At the rVV10 level, Sb_V in VMoO₅ [P4/n, No. 85] (sublattice concentration 1/4) shows a density of states within about 0.4 eV of the Fermi level of 0.131 states/eV per atom, a spin polarisation near the Fermi level of 77.32 %, a net spin moment of the cell of 2 μB and a largest spin moment on one atom of 0.491 μB.
At the r2SCAN+SOC level, neutral Va_Zr (site 2 of 2) in Zr₈ZnN₄ [P1̄, No. 2] (periodic cell with 26 atoms) shows a density of states within about 0.4 eV of the Fermi level of 0.571 states/eV per atom.
According to MN15-L, Rh_Co in CsCl-type CoAl (sublattice concentration 1/16) has a density of states within about 0.4 eV of the Fermi level of 0.418 states/eV per atom.
According to HSE12, PtPd₄InGe [P4/mmm, No. 123] has a density of states within about 0.4 eV of the Fermi level of 0.240 states/eV per atom.
At the DFT (r2SCAN) level, neutral Tiᵢ in Ti₄P₃ [I4̄3d, No. 220] (periodic cell with 28 atoms) shows a density of states within about 0.4 eV of the Fermi level of 0.621 states/eV per atom.
According to DFT-PBEsol, neutral Fe_Eu in EuFe₂P₂ [I4/mmm, No. 139] (periodic cell with 25 atoms) has a density of states within about 0.4 eV of the Fermi level of 1.365 states/eV per atom, a spin polarisation near the Fermi level of 50.49 %, a net spin moment of the cell of 28.71 μB and a largest spin moment on one atom of 6.611 μB.
According to r2SCAN-L, a neutral Nb vacancy (site 3 of 3) in ZrNb3C3 [R3m] (28-atom cell) has a density of states within about 0.4 eV of the Fermi level of 0.524 states/eV per atom.
According to r2SCAN+D3(BJ)-ATM, neutral Va_Ti (14-fold site) in Ti₅Ge₃ [Fmmm, No. 69] (periodic cell with 32 atoms) has a density of states within about 0.4 eV of the Fermi level of 0.935 states/eV per atom.
At the DFT-PBEsol level, Si substituting for C in Hf3AlCN [P-3m1] (1 in 8) (remark: doubtful: the average over energy may be far from the value at the Fermi level itself, and can even change the other way) shows a density of states within about 0.4 eV of the Fermi level of 0.358 states/eV per atom.
According to HSE03, Ta_Ti in TiW₆ [R3̄m, No. 166] (sublattice concentration 1/4) has a density of states within about 0.4 eV of the Fermi level of 0.362 states/eV per atom.
At the hybrid DFT (HSE06) level, CaPd₄Ga₂Al [R3̄m, No. 166] (remark: doubtful) shows a density of states within about 0.4 eV of the Fermi level of 0.271 states/eV per atom.
At the vdW-DF3-opt2 level, neutral Va_Rh in YRhAl₅ [P4/mmm, No. 123] (periodic cell with 56 atoms) (remark: doubtful) shows a density of states within about 0.4 eV of the Fermi level of 0.272 states/eV per atom.